DFT results

cubic Mn2Fe21B6 in Fm-3m
functional: r²SCAN
remark: without LO-TO splitting
highest zone-center phonon frequency: 603 cm-1